crystal & space group & case & functional & remark & result \\
\hline
monoclinic AlNbO$_7$Sc$_2$ & Cm & (010) face, d$_{slab}$ = 13.3 Å & HSE & - & surface energy γ 1.25 J/m2 \\
tetragonal MgTiZn & P4/nmm & - & GGA-PBEsol & - & atomic volume 17.2 Å³ per atom \\
trigonal C$_2$Hf$_5$N$_4$Ti & P$\bar{3}$m1 & neutral Hf vacancy (site 1 of 3), relative to the pure elements, supercell of 36 atoms & r2SCAN+SOC & doubtful: it includes the strain energy of another functional's geometry & energy of formation 4.97 eV \\
cubic Co$_2$GaNb & Fm$\bar{3}$m & (110) face, d$_{slab}$ = 6.2 Å & HSE & doubtful: it includes the strain energy of another functional's geometry & surface energy γ 2.55 J/m2 \\
monoclinic AlNaSe$_2$ & C2/m & neutral Se vacancy (4-fold site), relative to the pure elements, supercell of 32 atoms & r²SCAN & - & energy of formation 3.43 eV \\
rhombohedral Au$_3$Pt & R$\bar{3}$m & (11$\bar{2}$0) face, d$_{slab}$ = 4.3 Å & LDA & doubtful & DOS near E$_F$ (about ±0.2 eV) 0.757 states/eV per atom \\
Fe10SnPb & C2/m & - & SOGGA & doubtful: it includes the strain energy of another functional's geometry & heat of formation 0.14 eV atom⁻¹ \\
CsHSe & P21/m & (010) surface, 11.1 Å film & N12-SX & - & calculated band gap E$_g$ 3.51 eV \\